Computed values

A Ga atom (bonded to 4 O at 1.82 to 1.87 Å) in a-GaZnO (Ga:Zn = 1:1) (sample 4, generated by quenching, no defect introduced) was studied in r2SCAN (remark: such values missed their lab check; a learned potential made the glass), where its gallium-71 quadrupolar coupling C_Q equals -13.5 MHz and its quadrupolar asymmetry parameter η_Q equals 0.26.
single Hf atom on freestanding h-BN monolayer with a 21.8° tilt grain boundary of pentagon-heptagon (5-7) pairs containing N-N bonds was studied in rev-vdW-DF2 on r2SCAN+rVV10 geometries (remark: the same calculation in r2SCAN+rVV10 missed its lab check; the highest hop lies on one face, not in the crossing), where its energy at the top of the pass-through barrier, relative to the atom far from the sheet equals -0.56 eV and its energy relative to an adatom on the pristine sheet at the transition state for passing through equals 0.21 eV.
Within HSE06, N incorporated on the O sublattice paired with Si incorporated on the La sublattice (NO–SiLa) in hexagonal La2O3 [#164] (lowest-energy structure taken separately for each charge) (remark: not checked against measurements) is found to have a change in defect formation energy at -1.5% volumetric strain under hydrostatic deformation, charge state +2, Fermi level at the VBM of -28 meV, a change in defect formation energy at +1.5% volumetric strain under hydrostatic deformation, charge state +2, Fermi level at the VBM of 7 meV, an E_form(ε_biax = -2%) − E_form(ε_biax = 0), (001) plane, q = +2, E_F = E_V of -315 meV, an E_form(ε_biax = +2%) − E_form(ε_biax = 0), (001) plane, q = +2, E_F = E_V of 315 meV, an E_form(ε = -1%) − E_form(ε = 0), uniaxial σ ∥ [100], q = +2, E_F = E_V, lowest-energy orientation of -32 meV and an E_form(ε = +1%) − E_form(ε = 0), uniaxial σ ∥ [100], q = +2, E_F = E_V, lowest-energy orientation of -54 meV.
The O atom (of those within 4 Å) whose 1s level changes most at interstitial H (charge -1) in a-InGaO (In:Ga = 1:2) was studied in LAK ΔSCF on r2SCAN geometries (remark: not checked against measurements; a learned potential made the glass; some sites include a lasting rearrangement of the glass; most sites probably have a lower form), where its dispersion (1 s.d.) of oxygen 1s core-level shifts among 32 sites equals 0.53 eV.
Within HSE06, Zr incorporated on the Al sublattice (ZrAl) in Ga7AlAs8 [#216] (alloy with an ordered atomic arrangement) (remark: this method missed its lab check on levels) is found to have an E_ZPL (hole capture, initial charge 0) of 1.10 eV, a Franck–Condon shift for hole capture at charge 0 of 0.08 eV, a luminescence peak if a centre of charge 0 captures a hole radiatively of 1.02 eV and a full width at half maximum of the emission band at room temperature for hole capture at charge 0 of 0.15 eV.
The reaction C2H5* → H* + C2H4(g) (β-hydride elimination; the group's β H atom goes to a surface Sb atom that is three or more bonds from its site) at two bonded surface atoms (Ga-C2H5 and bare Sb) on GaSb (110) surface, otherwise clean (surface cell area 1.58 nm²) was studied in r2SCAN+rVV10, where its d(H–Sb) at the TS (bond formed) equals 1.76 Å, its d(C–H) at the TS (bond cleaved) equals 2.04 Å, its R(Ga-C) in the transition-state geometry, shorter of the two bonds broken equals 2.08 Å, its TS bond length of the longer of the two Ga–C bonds that are cleaved equals 3.08 Å and its lower-bound estimate of the transition structure's imaginary frequency equals 90 1/cm.
An ordered monolayer of the amine C4H11N (R-NH2 → RNH2*, R = butyl) on pristine (110) surface of rutile SnO2 (areal density 2.33 nm⁻², 1-molecule supercell) was studied in rev-vdW-DF2 (remark: this kind of calculation missed its lab check; sensitive to the slab's thickness; such changes were mostly too negative), where its WF shift vs. uncoated substrate (flat-band vacuum-level step) equals -2.04 eV.
the reaction Sc(acac)3* → Sc(acac)2* + acac* on Al/Sc-terminated Al3Sc(111) precovered with 10.3 Sc per nm² (2.03 nm² cell, acac: acetylacetonate) was studied in optB88-vdW//rev-vdW-DF2 (remark: the same calculation in rev-vdW-DF2 missed its lab check on clean surfaces' barriers; the saddle has no imaginary mode on a rigid slab; it binds differently on the clean surface), where its transition-state destabilisation relative to the clean surface, both energies referenced to the gas (positive = less stable) equals -9.02 eV.
The etch step (*GeF)(*Si)2SiF + H(g) → (*Si)2SiHF + *GeF• (H• breaking the Si-Ge dimer bond, from the Si side) on (100) surface of Si0.5Ge0.5 in the 2×1 reconstruction with one F at each end of every dimer (at a site with one Si that starts bonded to F at 1.60, Si at 2.35, Si at 2.36 and Ge at 2.47 Å, whose 2.47 Å bond breaks, 1.22 nm² cell) was studied in r2SCAN+rVV10 (remark: one random arrangement of the alloy), where its zero-point term in the energy of reaction, referenced to the separated reactants equals 0.20 eV.
the reaction Rh(acac)(cod)* + O* → Rh(CH3C(O)CHC(CH2)O)(cod)* + OH* on Rh(211) (acac: acetylacetonate, cod: 1,5-cyclooctadiene) was studied in optB88-vdW//rev-vdW-DF2 (remark: this method puts whole depositions too far uphill), where its energy change of the surface reaction, each species adsorbed on its own equals -0.59 eV.
Y migration by the vacancy mechanism in RhAl [Pm-3m] (on Al's site, paired with a vacancy of Al) was studied in PBEsol on r2SCAN geometries (remark: not checked against measurements; an upper bound; activation energies built on it missed their lab check), where its 3D migration barrier equals 1.96 eV and its highest transition-state energy among the impurity hops, referenced to the ground-state impurity–vacancy complex equals 1.48 eV.
Within r2SCAN+rVV10, Hf0.5Zr0.5O2 in the antipolar Pbca structure with a cation-site Sn doping level of 6.25% (coherent with the (111) plane of the polar phase at -2% biaxial strain, in its own most stable orientation, one SQS supercell (Hf15Zr15Sn2O64)) (remark: not checked against measurements) is found to have a calculated band gap E_g (counting any defect levels) of 4.47 eV.